Formula, Space group, Case, Method, Remark, Result
"(-111) crystal plane of beta-phase ZrF₄, as a surface", -, "ligand transfer F* + Ga(NMe2)3 → NMe2* + GaF(NMe2)2, which hands NMe2 to a top Zr atom (originally bonded to 6 F), surface area of 1.80 nm² per cell", RPBE//r2SCAN+rVV10, r2SCAN+rVV10 missed its lab check on barriers; a higher saddle may lie on the way; a lower path may exist, activation energy from the adsorbed state 0.97 eV; ETS − E_separated reactants 1.12 eV; ETS − E_products(ads) 0.38 eV
amorphous ternary oxide containing gallium and zinc in a mole ratio of 2 to 1, -, "Zn atom (bonded to 4 O; 3.54 Å from the defect) at an O vacancy (charge +2; the missing O was bonded to 2 Ga and 1 Zn; nearest metals Ga at 2.3 Å, Zn at 2.3 Å, Ga at 2.4 Å, Ga at 3.1 Å and Ga at 3.4 Å)", r²SCAN, "not checked against measurements; a learned potential made the glass; without the cell's charged background, about 0.2 eV higher per unit of positive charge; with the core hole its sign may differ", initial-state ΔBE(Zn 1s) vs. the Zn mean in the defect-free film 0.01 eV; initial-state Zn 1s core-level shift (CLS) from the same atom's binding energy in the pristine structure 0.17 eV
amorphous ternary oxide containing indium and gallium in a mole ratio of 2 to 1, -, "In atom (bonded to 5 O; to 6 O without the defect; 2.59 Å from the defect) at an O vacancy (charge 0; the missing O was bonded to 2 In and 1 Ga; nearest metals Ga at 1.6 Å, In at 2.0 Å, In at 2.6 Å, In at 3.1 Å and In at 3.4 Å)", r²SCAN, "such values missed their lab check, which had only other elements; a learned potential made the glass; the sign means little, as η is near 1", C_Q (e²qQ/h) of ¹¹⁵In 176 MHz; EFG tensor asymmetry 0.96
amorphous In-Ga-Zn oxide (In:Ga:Zn = 1:2:1), -, "O atom (bonded to 1 In, 1 Ga and 1 Zn; 3.74 Å from the defect) at an O vacancy (charge 0; the missing O was bonded to 1 In and 2 Ga; nearest metals Ga at 1.5 Å, Ga at 1.8 Å, In at 2.9 Å, In at 2.9 Å and Zn at 3.2 Å)", HSE06 on r2SCAN geometries, such values missed their lab check; a learned potential made the glass, ¹⁷O quadrupolar coupling constant C_Q 5.04 MHz
amorphous SiO2 with 4.1 OH per nm², -, "band of the O-H stretch of hydrogen-bonded OH bonded to Si (one mode per cell) at the reacting site after the step O-H* + O-HfI3* → (O)2HfI2* + HI (earlier: HfI4 binds at O-H and loses I as HI), 1.5 nm² cell", rev-vdW-DF2, "one small patch, and a learned potential made the glass; the product may have lower forms", bond length averaged over the stretching bonds 0.985 Å
non-crystalline In–Ga–Zn oxide with [In]:[Ga]:[Zn] = 5:1:6, -, "O atom (bonded to 2 In, 1 Ga and 1 Zn; 3.32 Å from the defect) at an O vacancy holding two H (charge +2; as one H on metal and a hydroxyl; the missing O was bonded to 2 In and 1 Ga; nearest metals Ga at 1.8 Å, In at 2.3 Å, In at 2.4 Å, Zn at 3.4 Å and Zn at 3.7 Å)", r²SCAN, "not checked against measurements; a learned potential made the glass; without the cell's charged background, about 0.2 eV higher per unit of positive charge; with the core hole its sign may differ", initial-state ΔBE(O 1s) vs. the O mean in the defect-free film -0.20 eV; initial-state O 1s core-level shift (CLS) from the same atom's binding energy in the pristine structure -0.40 eV
the reaction TiI4(g) + 3/2 Si2H6(g) → TiSi2(s) + SiI4(g) + 9/2 H2(g), -, -, optB88-vdW//rev-vdW-DF2, "this method missed its lab check, putting depositions too far uphill", "electronic energy change of the reaction, ΔE 0.12 eV; ΔG at 200 °C with each gas at 1 bar -1.30 eV; ΔG at 300 °C with each gas at 1 bar -1.57 eV; ΔG at 400 °C with each gas at 1 bar -1.83 eV"
sapphire (aluminium oxide), -, "Rh in an interstitial position (Rhᵢ), charge +1, spin 1, about S6 symmetry, nucleus: Al with 6 O at 1.83 to 1.98 Å, 3.7 Å from the atom with the most spin, mean of 6 alike", HSE, -, e²qQ/h of ²⁷Al -3.75 MHz; asymmetry parameter of the electric-field-gradient (EFG) tensor 0.62; Voronoi atomic spin population ρ 0.003 electrons; s contribution to the site's PAW-sphere spin magnetisation 0.001 electrons; site-projected net spin of p character (PAW sphere) 0.001 electrons; d-projected spin magnetization within the atom's PAW sphere 0.001 electrons
monoclinic zirconium oxide, P2₁/c, "Ta–Si complex (Ta(Zr)–Si(Zr)), charge 0, spin 1/2, about C1 symmetry, nucleus: Ta with 7 O at 1.95 to 2.27 Å, part of the defect, 3.74 Å from the atom with the most spin", DD-PBE0 on HSE06 geometries, transition-metal guests' couplings missed their lab check; this charge is never the stable one; the isotropic part lacks core polarization, dipolar hyperfine coupling constant of ¹⁸¹Ta (T in A∥ = a_iso + 2T) -1.09 MHz
HfZrO4, Pc, "interstitial N, net spin 1 μB at charge +2 and 0 μB at charge +1, in a metastable form at charge +1", DD-r2SCAN, such values missed their lab check, "relaxation energy in charge state +2, from the equilibrium geometry of charge state +1 1.54 eV; Huang–Rhys factor for lattice relaxation after the charge-state change +1 → +2, evaluated in charge state +2 39; effective vibrational quantum ħΩ at charge +2 along the generalized coordinate Q between charge states +2 and +1 35 meV; relaxation energy in charge state +1, from the equilibrium geometry of charge state +2 1.85 eV; Huang–Rhys factor for lattice relaxation after the charge-state change +2 → +1, evaluated in charge state +1 36; effective vibrational quantum ħΩ at charge +1 along the generalized coordinate Q between charge states +2 and +1 48 meV"
N vacancy with added H and F near the interface of Al2O3 on GaN(0001), -, "distance from interface 1 1.5 Å, within GaN, (0001) Ga-face in contact with Al₂O₃", HSE, one site in one model, net spin polarization N↑ − N↓ in charge state -3 0.00 μB
non-crystalline In–Ga–Zn oxide with [In]:[Ga]:[Zn] = 5:1:3, -, "O atom (bonded to 3 In and 1 Ga at 1.87 to 2.47 Å), defect-free quenched configuration #6", HSE06 on r2SCAN geometries, such values missed their lab check; a learned potential made the glass, ¹⁷O quadrupolar coupling constant C_Q -2.71 MHz
amorphous Ga₂O₃ (a-Ga₂O₃), -, "Ga atom (bonded to 4 O; 2.63 Å from the defect) at an O vacancy with one H 3.0 Å away (charge -1; as H on metal; the missing O was bonded to 3 Ga; the metals nearest to the vacant site are Ga at 1.5 Å, Ga at 1.8 Å, Ga at 2.3 Å, Ga at 3.2 Å and Ga at 3.5 Å)", HSE06 on r2SCAN geometries, such values missed their lab check; a learned potential made the glass; metals trap two of the electrons, ⁷¹Ga NMR quadrupolar coupling parameter C_Q -18.5 MHz
hexagonal lanthanum(III) oxide, P-3m1, "O–Y complex (Oᵢ–Y(La)), charge +2, at a 4-fold site of O, C1 symmetry, local vibrational mode: the highest of 2", r²SCAN, the structure may be metastable in r2SCAN, mode localization by kinetic energy fraction on the more strongly participating of 2 O neighbors 1.47 Å from the defect's O 0.31; KE(O)/KE(mode) for one of the defect's two O atoms 0.31; mode localization by kinetic energy fraction on the more weakly participating of 2 O neighbors 1.47 Å from the defect's O 0.19; fraction of the mode's kinetic energy on the other of the two defect O atoms 0.19; angle between the c axis and the displacement of one of the two O atoms in the defect 56 deg
the reaction 2 Ni(dmap)2(g) + 4 SiHCl3(g) → Ni2Si(s) + 4 CH3N(CH3)CH2C(CH3)O(g) + 3 SiCl4(g) + 4 H2(g), -, dmap: 1-dimethylamino-2-propoxide, rev-vdW-DF2, "this method missed its lab check, putting depositions too far uphill", "electronic energy change of the reaction, ΔE 0.43 eV; ΔG at 200 °C with each gas at 1 bar -4.34 eV; ΔG at 300 °C with each gas at 1 bar -5.19 eV; ΔG at 400 °C with each gas at 1 bar -6.03 eV"
"initially bare amorphous HfO2, then modified (added HBr: 5.0 per nm²)", -, "recoil ejection of H2O from the surface, kick along the outward normal to the group H2O as a whole, which has 1 O-Hf bond to the surface and whose O lies 3.60 Å below the highest atom, 1.19 nm² cell at 0 K, one trajectory after a recoil of 4.162 eV", r2SCAN molecular dynamics, "may be off, as the trajectory didn't conserve energy well; a learned potential made the glass", "mag. moment on the H₂O (atomic spheres, 8.03 fs) 0.00 μB; mag. moment on the H₂O (atomic spheres, 17.26 fs) 0.00 μB; mag. moment on the H₂O (atomic spheres, 28.34 fs) 0.00 μB; mag. moment on the H₂O (atomic spheres, 46.98 fs) 0.00 μB; mag. moment on the H₂O (atomic spheres, 93.32 fs) 0.00 μB; mag. moment on the H₂O (atomic spheres, 120.32 fs) 0.00 μB"